DFT results

| crystal | space group | system | method | remark | result |
|---|---|---|---|---|---|
| baddeleyite-type HfO2 | - | Ta-H pair (Ta_Hf–H_i), charge 0, C1 symmetry, local vibrational mode: the 3rd highest of 3 | HSE06 at r2SCAN's lattice | - | harmonic wavenumber 1020 cm^-1 |
| an O vacancy near the interface of amorphous SiO2 on amorphous InGaZnO4 | - | 5.9 Å into the amorphous SiO2 from interface 2, total charge 0, reaction: Si-Si + HF → Si-F + H-Si | RPBE + transition-state theory with a kT/h prefactor | one path at one site in one model; may include a change elsewhere in the stack; the reactants have a lower arrangement; not checked against measurements | log10 k_f (k_f in s⁻¹, ZPE-corrected) at 125 °C -7.3; log10 k_f (k_f in s⁻¹, ZPE-corrected) at 400 °C 1.2 |
| non-crystalline Ga-Zn oxide of metal composition Ga:Zn = 2:1 | - | Ga atom (neighbours O at 1.87, 1.93, 1.98 and 2.02 Å; H at 1.79 Å; nearest metal Ga at 2.83 Å; 1.74 Å from the defect) at an O vacancy holding one H (charge 0; as H on metal; the missing O was bonded to 3 Ga; nearest metals Ga at 1.7 Å, Ga at 1.7 Å, Ga at 2.0 Å, Ga at 3.3 Å and Zn at 3.4 Å) | LAK on r2SCAN geometries | not checked against measurements; a learned potential made the glass; the isotropic part lacks core polarization; this form is never the stable one in HSE06 | ⁶⁹Ga isotropic HFC constant 62.0 MHz; smallest-magnitude ⁶⁹Ga A-tensor principal value 46.0 MHz; intermediate-magnitude principal value of the ⁶⁹Ga hyperfine tensor 48.0 MHz; principal ⁶⁹Ga hyperfine coupling constant of largest magnitude 91.0 MHz |
| gaseous GeBr3 | - | name: tribromogermyl radical | binary-encounter-Bethe (BEB) theory on Hartree-Fock orbitals with an ωB97M-V threshold | not checked against measurements | total electron impact ionisation cross-section at 10 eV 0.100 Å²; total electron impact ionisation cross-section at 12 eV 0.467 Å²; total electron impact ionisation cross-section at 15 eV 2.81 Å²; total electron impact ionisation cross-section at 20 eV 6.72 Å²; total electron impact ionisation cross-section at 30 eV 11.3 Å²; total electron impact ionisation cross-section at 50 eV 14.3 Å² |
| interstitial C at the asymmetric 104° grain boundary (2 -3 5)/(-1 0 -1) in MnP-type NiSi | - | site ranked 18 of 147 from the most stable by a learned potential, 0.79 solute atoms per nm² | GGA-PBEsol | not checked against measurements; may depend on the cell's size | impurity segregation energy measured from its most stable position in bulk NiSi (negative if trapped) -0.79 eV |
| an isolated pair of neutral Cr and Zn atoms | - | lowest electronic state found, head-on collision, by centre-of-mass energy | scalar-relativistic MP2 | not checked against measurements | minimum internuclear distance at a collision energy of 3000 eV 0.370 Å |
| monoclinic InGaZnO4 | P2/m | substitutional Co impurity at the Ga site (Co_Ga), Ga and Zn ordered in rows, charge +1, spin 3/2, about Cs symmetry, nucleus: Co with 5 O at 1.84 to 1.96 Å, part of the defect and with the most spin | HSE | the ground state is unsure | net spin within the atom's Voronoi cell 2.531 electrons; integrated s spin density inside the atomic PAW sphere 0.004 electrons; integrated p spin density inside the atomic PAW sphere 0.057 electrons; d-orbital spin population in the atom's PAW sphere 2.436 electrons |
| clean tungsten (110) surface | - | reaction [S]* + AlCl3 → Cl* + [S]AlCl2* at a full inhibitor layer of butanethiol (bound by BuSH → C4H9* + S* + ½ H2; 2.7 per nm²), A = 1.48 nm², P = 10 Pa | transition-state theory on optB88-vdW//r2SCAN+rVV10 | not checked against measurements; an unconfirmed saddle; with estimated vibrations | log10(k/s⁻¹) from the adsorbed state at 250 °C -0.4 |
| gaseous SnH3I | - | name: trihydridoiodotin | ωB97M-V//ωB97X-D3(BJ) | not checked against measurements | IP_vert 9.45 eV; adiabatic IP 9.10 eV; EA_adiab 0.92 eV |
| wurtzite-type AlN with lanthanum substituted on 4.17% of the cation sites | - | cell and ions relaxed to zero stress, single Al46La2N48 SQS cell | r²SCAN | not checked against measurements | lattice parameter a 3.142 Å; lattice constant c 5.037 Å |
| formation of the CHI2⁺/I⁻ ion pair in electron collisions with free CHI3 molecules | - | - | CCSD(T)//ωB97X-D3(BJ) | not checked against measurements | minimum energy thermochemically required for the reaction at 0 K 6.66 eV |
| ZrCl4 adsorbed on Si(100)-(2×1), with one NH2 and one H on each dimer, and every NH2 on the same side of the row | - | coverage 0.85 per nm², intact | r2SCAN+rVV10 | - | surface distortion energy 0.44 eV; adsorbate strain energy (distortion/interaction analysis) 0.67 eV; adsorbate-slab interaction energy, excluding deformation energies -2.90 eV; E_c^nl contribution to E_ads -0.44 eV; ZPE change on adsorption 0.02 eV; ω_max of the adsorbate (harmonic) 369 cm^-1 |